Simulation summary

## attack of HF(aq) that breaks the Si–N bond of Si(NH2)F2-NHSiH3 (a cluster representing silicon nitride), microsolvated by 3 extra waters, 1 mol/L etchant, associative route
DLPNO-CCSD(T)/CBS//B3LYP-D4 plus ωB97M-V/SMD solvation results
remark: this method missed its lab check; the change with temperature is unreliable; ωB97M-V's Si-N barriers are far below those from measured etch rates
log10 of the per-bond transition state theory rate in s⁻¹ at 80 °C in 1 M etchant: 4.2

## Si-Si scission by HF2⁻(aq) (Si model cluster: Si(SiH3)2(OH)-SiH3), microsolvated by 4 extra waters, 1 mol/L etchant, associative route
ωB97M-V/C-PCM//B3LYP-D4 results
remark: this method missed its lab check; the change with temperature is unreliable
log10 of the per-bond transition state theory rate in s⁻¹ at 80 °C in 1 M etchant: 0.8

## aqueous cleavage of the Si-O bond of Si(OSi(OH)3)2F-OSi(OH)3 (a cluster model of SiO2) by HF2⁻, microsolvated by 3 extra waters, 1 mol/L etchant, associative route
LC-ωPBE-D3(BJ)/SMD//B3LYP-D4 results
remark: this method missed its lab check; the change with temperature is unreliable
log10 of the per-bond transition state theory rate in s⁻¹ at 80 °C in 1 M etchant: 4.5

## SiO2 etching by aqueous HF2⁻ plus NH4⁺ (cluster Si(OH)3-OSiH3, Si-O bond broken), associative mechanism, 3 additional explicit waters, preformed etchant complex at 1 mol/L
ωB97M-V/C-PCM//B3LYP-D4 results
remark: this method missed its lab check; the change with temperature is unreliable
log10 k (Eyring, per bond, k in s⁻¹, 80 °C, 1 M preassociated etchant): 3.5

## aqueous cleavage of the Si-O bond of Si(OCH3)2(CH=CH2)-OCH3 by OH⁻, microsolvated by 3 extra waters, 1 mol/L etchant, associative route
LC-ωPBE-D3(BJ)/SMD//B3LYP-D4 results
remark: this method missed its lab check; the change with temperature is unreliable
log10 of the per-bond transition state theory rate in s⁻¹ at 80 °C in 1 M etchant: -0.2

## wet-etch step in which aqueous HF2⁻ cleaves the SiC or SiCO model cluster Si(OH)2F-CH2SiH3 at the Si-C bond, microsolvated by 3 extra waters, 1 mol/L etchant, associative route
PBE0-D3(BJ)/SMD//B3LYP-D4 results
remark: this method missed its lab check; the change with temperature is unreliable
log10 of the per-bond transition state theory rate in s⁻¹ at 80 °C in 1 M etchant: -9.4

## aqueous cleavage of the B-O bond of B(OH)2-OH by H2O2 (keeping its O-O bond), microsolvated by 3 extra waters, 1 mol/L etchant, associative route
LC-ωPBE-D3(BJ)/SMD//B3LYP-D4 results
remark: this method missed its lab check; the change with temperature is unreliable
log10 of the per-bond transition state theory rate in s⁻¹ at 80 °C in 1 M etchant: 2.3

## aqueous-phase scission of the Si-C linkage by OH⁻ in the Si(CH3)2(OH)-CH3 cluster representing an organosilicate low-κ dielectric, direct mechanism with no adduct intermediate, 3 additional explicit waters, etchant concentration 1 mol/L
r2SCAN-D4/SMD//B3LYP-D4 results
remark: this method missed its lab check; the change with temperature is unreliable; B3LYP-D4 and ωB97M-V disagree, so the saddle may be misplaced
log10 of the per-bond transition state theory rate in s⁻¹ at 80 °C in 1 M etchant: -10.3

## aqueous cleavage of the Si-O bond of Si(CH3)3-OSiH3 (a cluster model of a low-k organosilicate) by H2O2 (keeping its O-O bond), microsolvated by 3 extra waters, 1 mol/L etchant, associative route
LC-ωPBE-D3(BJ)/SMD//B3LYP-D4 results
remark: this method missed its lab check; the change with temperature is unreliable
log10 of the per-bond transition state theory rate in s⁻¹ at 80 °C in 1 M etchant: -9.6

## the aqueous cleavage of the Si-O bond of SiF3-OSi(NH2)3 (a cluster model of silicon oxynitride) by F⁻, 3 further explicit waters, etchant at 1 mol/L, associative path
r2SCAN-D4/SMD//B3LYP-D4 results
remark: this method missed its lab check; the change with temperature is unreliable
log10 of the per-bond transition state theory rate in s⁻¹ at 80 °C in 1 M etchant: 6.3

## Si–Si bond hydrolysis by liquid water at the (100)-like Si(OH)F-Si edge site of the H-terminated Si10 cage cluster, adduct-free direct route in pure H₂O, 3 explicit waters in addition to the reactants
LC-ωPBE-D3(BJ)/SMD//B3LYP-D4 results
remark: this method missed its lab check; the change with temperature is unreliable
log₁₀(k_TST/s⁻¹) per bond (pure H₂O, 80 °C): -1.8
log₁₀(k_TST/s⁻¹) per bond (pure H₂O, 160 °C): -0.7

## HCl-assisted oxidation by H2O2 in water of the Si-Ge bond in a SiH2(GeH3)-GeH3 cluster representing SiGe, extra explicit H2O: 3, etchant: 1 M and preassociated, oxidation: single-step
ωB97M-V/C-PCM//B3LYP-D4 results
remark: this method missed its lab check; the change with temperature is unreliable; ωB97M-V's barriers for Ge and SiGe are far above those from measured etch rates
log10 k (Eyring, per bond, k in s⁻¹, 80 °C, 1 M preassociated etchant): -9.2

## aqueous cleavage of the Si-Si bond of Si(BH3⁻)(SiH3)(OH)-SiH3 (a cluster model of silicon with boron) by water, adduct-free direct route in pure H₂O, 3 explicit waters in addition to the reactants
LC-ωPBE-D3(BJ)/SMD//B3LYP-D4 results
remark: this method missed its lab check; the change with temperature is unreliable
log₁₀(k_TST/s⁻¹) per bond (pure H₂O, 80 °C): -7.2
log₁₀(k_TST/s⁻¹) per bond (pure H₂O, 160 °C): -4.9

## Si–Cl cleavage through HF-assisted water attack on Si(OH)3-Cl in aqueous solution, direct mechanism with no adduct intermediate, 3 additional explicit waters, etchant concentration 1 mol/L
ωB97M-V/C-PCM//B3LYP-D4 results
remark: this method missed its lab check; the change with temperature is unreliable
log10 of the per-bond transition state theory rate in s⁻¹ at 80 °C in 1 M etchant: 3.4

## the aqueous cleavage of the Mo-O bond of MoO2(OH)-OMoO2OH (a cluster model of MoO3) by H2PO4⁻, 3 further explicit waters, etchant at 1 mol/L, a path on which the metal first binds the new group
PBE0-D3(BJ)/SMD//B3LYP-D4 results
remark: this method missed its lab check; the change with temperature is unreliable; the vibrations don't confirm a saddle; the metal has fewer neighbors than in many solids, so may react far more easily than its film; the metal may hold too few waters; ωB97M-V's barriers on metals are below measured ones; forms with a further bridge, which can be much lower, were left out
log10 of the per-bond transition state theory rate in s⁻¹ at 80 °C in 1 M etchant: 8.7
log10 of the per-bond transition state theory rate in s⁻¹ at 160 °C in 1 M etchant: 9.4

## Si-F hydrolysis (aq., HF-assisted, SiH2(SiH3)-F cluster for post-halogen-etch Si), microsolvated by 3 extra waters, 1 mol/L etchant, associative route
DLPNO-CCSD(T)/CBS//B3LYP-D4 plus ωB97M-V/SMD solvation results
remark: this method missed its lab check; the change with temperature is unreliable
log10 of the per-bond transition state theory rate in s⁻¹ at 80 °C in 1 M etchant: 0.7

## the aqueous oxidation of the Si-Sb bond of SiH2(OH)-SbH2 (a cluster model of antimony-doped silicon) by peracetic acid, 3 further explicit waters, etchant at 1 mol/L, multistep oxidation
LC-ωPBE-D3(BJ)/SMD//B3LYP-D4 results
remark: this method missed its lab check; the change with temperature is unreliable; B3LYP-D4 and ωB97M-V disagree, so the saddle may be misplaced
log10 of the per-bond transition state theory rate in s⁻¹ at 80 °C in 1 M etchant: -4.1

## Zr–N bond breaking by HF(aq) aided by H3O⁺(aq) at an oxidized zirconium nitride surface (cluster model: ZrF3-NHZr(OH)3), microsolvated by 3 additional H2O, c(preassociated etchant) = 1 mol/L, entering ligand first adds to the metal center
ωB97M-V/C-PCM//B3LYP-D4 results
remark: this method missed its lab check; the change with temperature is unreliable; the metal has fewer neighbors than in many solids, so may react far more easily than its film; the metal may hold too few waters; ωB97M-V's barriers on metals are below measured ones; forms with a further bridge, which can be much lower, were left out
log10 k (Eyring, per bond, k in s⁻¹, 80 °C, 1 M preassociated etchant): 3.1

## Si–N bond scission in Si(CH3)3-NHSiH3, a molecular model of SiCN, via acidic hydrolysis with H3O⁺ in water, microsolvated by 3 extra waters, 1 mol/L etchant, associative route
ωB97M-V/C-PCM//B3LYP-D4 results
remark: this method missed its lab check; the change with temperature is unreliable; ωB97M-V's Si-N barriers are far below those from measured etch rates
log10 of the per-bond transition state theory rate in s⁻¹ at 80 °C in 1 M etchant: 6.8
log10 of the per-bond transition state theory rate in s⁻¹ at 160 °C in 1 M etchant: 6.3

## aqueous cleavage of the Si-Si bond of Si(SiH3)(CH3)(OH)-SiH3 (a cluster model of silicon with carbon) by HF2⁻, microsolvated by 3 extra waters, 1 mol/L etchant, associative route
ωB97M-V/C-PCM//B3LYP-D4 results
remark: this method missed its lab check; the change with temperature is unreliable
log10 of the per-bond transition state theory rate in s⁻¹ at 80 °C in 1 M etchant: 1.7

## aqueous GeH2(OH)-SGeH3 + H3PO4 reaction (Ge–S cleavage, GeS2 cluster model), direct mechanism with no adduct intermediate, 3 additional explicit waters, etchant concentration 1 mol/L
LC-ωPBE-D3(BJ)/SMD//B3LYP-D4 results
remark: this method missed its lab check; the change with temperature is unreliable
log10 of the per-bond transition state theory rate in s⁻¹ at 80 °C in 1 M etchant: -1.4
log10 of the per-bond transition state theory rate in s⁻¹ at 160 °C in 1 M etchant: -0.7

## the aqueous cleavage of the Si-O bond of Si(OSiH3)2(NH2)-OSiH3 (a cluster model of silicon oxynitride) by F⁻, 3 further explicit waters, etchant at 1 mol/L, associative path
ωB97M-V/C-PCM//B3LYP-D4 results
remark: this method missed its lab check; the change with temperature is unreliable
log10 of the per-bond transition state theory rate in s⁻¹ at 80 °C in 1 M etchant: 0.1

## aqueous-phase Ge–Ge cleavage reaction of GeH(GeH3)(OH)-GeH3 (a cluster model for Ge) with F⁻, direct mechanism with no adduct intermediate, 3 additional explicit waters, etchant concentration 1 mol/L
LC-ωPBE-D3(BJ)/SMD//B3LYP-D4 results
remark: this method missed its lab check; the change with temperature is unreliable; ωB97M-V's barriers for Ge and SiGe are far above those from measured etch rates
log10 of the per-bond transition state theory rate in s⁻¹ at 80 °C in 1 M etchant: -9.1

## H2O2-induced oxidation in water of the Ga–As linkage in a GaCl2(H2O)–AsH2 cluster representing GaAs, explicit solvation by 3 extra waters, 1 molar etchant, oxidation in more than one elementary step
ωB97M-V/C-PCM//B3LYP-D4 results
remark: this method missed its lab check; the change with temperature is unreliable; B3LYP-D4 and ωB97M-V disagree, so the saddle may be misplaced; probably too high, as this functional overestimates saddles with a long O-O bond; the metal has fewer neighbors than in many solids, so may react far more easily than its film; the metal may hold too few waters; ωB97M-V's barriers on metals are below measured ones
log10 of the per-bond transition state theory rate in s⁻¹ at 80 °C in 1 M etchant: -3.7